r2SCAN meta-GGA predicts that Al2 Nb1 Zr3 in P-3m1 has a quadrupole coupling size (Al) of 1.58 MHz and a highest NQR line (Al) of 0.475 MHz.
r2SCAN meta-GGA predicts that Cu1 Rh2 W1 in Pmmn has a quadrupole coupling size (Cu) of 10.1 MHz and a highest NQR line (Cu) of 5.08 MHz.
r2SCAN meta-GGA predicts that Cr2 N1 Pt1 V1 in P4/mmm has a quadrupole coupling size (Cr) of 16.5 MHz, a highest NQR line (Cr) of 8.28 MHz, a field gradient Vzz (N) of -1.11 ×10²¹ V/m², a field gradient's asymmetry (N) of 0.00, a quadrupole coupling size (N) of 0.548 MHz and a highest NQR line (N) of 0.411 MHz.
r2SCAN meta-GGA gives O2 Sb1 U2 in I4/mmm a quadrupole coupling size (O) of 0.293 MHz and a highest NQR line (O) of 0.088 MHz.